Computed values

Task: estimate the r2SCAN ΔSCF on r2SCAN+rVV10 geometries result for a C atom (in C5H7O2; bonded to H and 2 C) of reacted acetylacetone (enol) (split into C5H7O2 (on La) and H (on O)) on pristine (0001) facet of hexagonal-phase La2O3 (coverage 0.83 per nm²) (remark: not checked against measurements; other products may be lower; a little less sure, as it converged slowly).
Answer: C 1s core-level shift with respect to the C bound to H and 2 C atoms in gaseous Hacac -1.10 eV and final-state (screening) part of the C 1s shift (relative to C bonded to H and 2 C in gaseous Hacac) -1.31 eV